Computed values

crystal & system & functional & remark & log10 of the defect's own diffusion coefficient in cm²/s at 300 °C (across [010]) \\
\hline
Si surface vacancy on MnP-structured PdSi(001) with Si termination & ideal cut, lowest-energy termination & r²SCAN + transition-state theory with r²SCAN vibrations & this method missed its lab check on pure metals' adatoms; its lowest form is 2 × Si vacancy plus Si adatom; a lower path may exist; a lower form of the defect may exist; may depend on the cell's size; may not be converged with the cell's size; this ideal face wouldn't be stable in equilibrium & -11.3 \\